V₂ZrS₄ (Cm), at the lattice parameters of ZrV₂Se₄ by r2SCAN → net magnetic moment μ 0.00 μB/atom